[DFT-r2SCAN] FeNiB (3 1 1) surface (Fmmm) (remark: on (311), O next to Fe and Ni, H to B and Ni): dissociative chemisorption energy of H2O with fragments on neighbouring sites at the r²SCAN level = -0.90 eV